DFT results

Crystal; System; Functional; Remark; Result
gas-phase dissociation AlMe2(OAc) → AlMe2 + OAc; -; CCSD(T)//ωB97X-D3(BJ); not checked against measurements; BDE(0 K) 6.11 eV
Mo(110) (clean) vs. a-HfO2 (6.7 OH nm⁻²); "initial uptake of MoCl5 after the inhibitor butanal (100 Pa; a layer with a one-molecule gap in each cell wherever it stays), precursor at 10 Pa"; transition-state theory on r2SCAN+rVV10 (no better than guessing on published processes); "this method missed its lab check on sticking probabilities; first steps on ideal surfaces, not a film's selectivity; one patch of a glass that a learned potential made; this approach missed its lab check on selectivity; uptake on HfO2 is rough; uptake on Mo(110) is rough"; "log10 uptake rate on Mo(110) minus log10 uptake rate on HfO2 at 250 °C 0.0; log10 uptake rate on Mo(110) minus log10 uptake rate on HfO2 at 400 °C 0.0"